First-principles data

α-cristobalite SiO2(101) with a single-silanol surface concentration of 4.9 × 10¹⁴ cm⁻², reaction O-GaEt2* + H2O2 → O-GaEt(OEt)* + H2O (oxidant's insertion; following O-H* + GaEt3 → O-GaEt2* + C2H6; the grafted Ga is bonded to one O and one OH of the surface), 1.63 nm² cell
functional: r2SCAN+rVV10
remark: the saddle covers only a later part of the step
lower bound on the imaginary frequency of the transition state: 673 1/cm

ferroelectric orthorhombic hafnium dioxide, F–Al defect pair (F(O)–Al(Hf)), charge +1, spin 1/2, on the O site with 3 Hf at a mean 2.10 Å, about C1 symmetry, nucleus: Hf with 7 O at 2.01 to 2.55 Å, 2.55 Å from the atom with the most spin
functional: r2SCAN on HSE06 geometries
remark: a lower, rearranged state exists; the electron may be partly the host's own
spin-up minus spin-down electron count in the atom's Voronoi cell: -0.002 electrons